compound	symmetry	system	functional	result
SnS0.25Te0.75	Pnma	random alloy	HSE06	band gap from the valence band maximum to the conduction band edge near k = (0, 0.3, 0.24) 1.03 eV; band gap from the valence band maximum to the conduction band edge near k = (0, 0.32, 0) 1.05 eV; band gap from the valence band maximum to the conduction band edge near k = (0, 0.49, 0.12) 1.12 eV
As1.8Sb0.2Te3	R-3m	random alloy	HSE06	band gap from the valence band maximum to the conduction band edge near k = (0.13, 0.13, 0) 0.76 eV; energy gap to the conduction band edge at the Γ point 0.78 eV; gap from the valence-band maximum to the conduction-band edge at zone-boundary k = (0.5, 0, 0.5) 0.83 eV; gap from the valence-band maximum to the conduction-band edge at zone-boundary k = (0, 0.5, 1) 0.88 eV; band gap from the valence band maximum to the conduction band edge near k = (0.07, 0.07, 0) 0.91 eV
SnSeTe (Te content 25%)	Pnma	random-alloy phase	HSE06	energy gap to the conduction band edge at the Γ point 1.07 eV; band gap from the valence band maximum to the conduction band edge near k = (0, 0, 0.37) 1.38 eV